DFT results

We ran ωB97X-D3(BJ) on the gas-phase protolysis Ti(CH3)(NH2)Cp2 + NH3 → Ti(NH2)2Cp2 + CH4 and found that its Ti-C distance (reacting bond in the first reactant) is 2.17 Å, its Ti-C Mayer bond order (reacting bond in the first reactant) is 1.09, its Hirshfeld charge on the Ti in the first reactant is 0.34 e, its H-N distance (reacting bond in the second reactant) is 1.01 Å and its H-N Mayer bond order (reacting bond in the second reactant) is 1.00. When the gas-phase ligand exchange Ti(CH3)2Cp2 + SiH2Cl2 → Ti(CH3)Cp2Cl + SiH2ClCH3 is calculated with ωB97X-D3(BJ), the Ti-C distance (reacting bond in the first reactant) is 2.14 Å, the Ti-C Mayer bond order (reacting bond in the first reactant) is 1.11, the Hirshfeld charge on the Ti in the first reactant is 0.34 e, the Si-Cl distance (reacting bond in the second reactant) is 2.04 Å, the Si-Cl Mayer bond order (reacting bond in the second reactant) is 1.18 and the Hirshfeld charge on the Si in the second reactant is 0.35 e.